* CaMn2O4 (P-1): r2SCAN+U energy above the ground-state hull 65 meV/atom, ρ 4.06 g/cm3; vs experiment: CaMn2O4 (marokite, Pbcm): density = 4.64 g/cm³ (measured specific gravity)